First-principles data

Calculations on a bismuth-for-molybdenum substitution (site 3 of 4) in monoclinic Mo<sub>4</sub>Se<sub>3</sub>Te<sub>5</sub> (space group Pm) (1-in-8 replacement) with rVV10 yield a lattice parameter a of 6.262 Å, a lattice constant b of 3.549 Å, a lattice parameter c of 14.04 Å, an average distance from the dopant site to its 8 nearest neighbors of 3.076 Å and a relative change in volume per atom of 4.712 %.